Calculated properties

compound, symmetry, case, theory, remark, result, observed
Ga₆Al₂N₅As₃, "P1, No. 1", "neutral As self-interstitial, 32 atoms per supercell", r2SCAN meta-GGA, -, density of states within about 0.4 eV of the Fermi level 0.081 states/eV per atom, -
WRh8, I4/mmm, "(110) surface, 11.4 Å film", DFT-LDA, -, density of states within about 0.2 eV of the Fermi level 1.218 states/eV per atom, -
YPtAu₂, "I4/mmm, No. 139", -, DFT (PBEsol), -, lowest optical phonon at the zone centre (negative if imaginary) 78.28 cm⁻¹, -
YMnAu₄ (1 1 0) surface, "P4/mmm, No. 123", thickness t = 10.0 Å, r2SCAN meta-GGA, -, net magnetic moment 0.74 μB per atom, -
Mo, Im-3m, "Cd substituting for Mo, 1 in 32", N12, doubtful, substitution energy 1.49 eV, -
CsRbAu₂S₄, "P4/m, No. 83", -, DFT-LDA, -, volume 25.5 Å³ per atom, -
V₆MoAl, "Pm3̄, No. 200", "Ge replacing Al, 1 in every 4 substituted", DFT (PBEsol), -, density of states within about 0.4 eV of the Fermi level 1.019 states/eV per atom, -
cubic barium zirconate, "Pm3̄m, No. 221", "P replacing O, 1 in every 24 substituted", HSE06 hybrid DFT, -, theoretical widest gap near the Fermi level 1.385 eV; theoretical gap between filled and empty levels 1.366 eV; net spin moment of the cell 1 μB; largest spin moment on one atom 0.330 μB, "undoped BaZrO3 (cubic perovskite, Pm-3m): band gap 5.3 eV"
Mn₂Cr₃GaS₈, "R3̄m, No. 166", "Cu replacing Mn, 1 in every 4 substituted", GAM, "doubtful: the moment doesn't fit the electron count, so bands are partly filled on this k-mesh", net spin moment of the cell 3.003 μB; largest spin moment on one atom 4.295 μB, -
Ta₂NbVS₁₀, "Pm, No. 6", -, HSE06+D3, -, theoretical band gap 1.55 eV, -
ZrTi₃N, "Pm3̄m, No. 221", "neutral Ti-on-Zr antisite defect, 35 atoms per supercell", r2SCAN meta-GGA, -, mean outward shift of the defect site's first shell of neighbours -0.043 Å; largest shift of a host atom 0.051 Å, -
SrCuNiF6, C2, -, r2SCAN+rVV10, -, theoretical band gap 1.15 eV, -
tricalcium silicate, "P6₃mc, No. 186", "neutral vacancy on the Ca sublattice, 36 atoms per supercell", TM, doubtful, theoretical widest gap near the Fermi level 2.388 eV; theoretical gap between filled and empty levels 0.331 eV, -
InSb₅Te₉, "P3m1, No. 156", "neutral vacancy on the Te sublattice (site 5 of 9), 45 atoms per supercell", PBEsol0, -, theoretical widest gap near the Fermi level 0.659 eV; theoretical gap between filled and empty levels 0.659 eV, -
InGa₂Al₂Sb₅ (0 1 0) surface, "Cm, No. 8", thickness t = 4.4 Å, optPBE-vdW, -, electron affinity 3.93 eV, -
La2RhAu3Zn4, P-4m2, "neutral Zn vacancy (site 1 of 3), 30-atom cell", r2SCAN meta-GGA, -, mean outward shift of the defect site's first shell of neighbours -0.037 Å; largest shift of a host atom 0.048 Å, -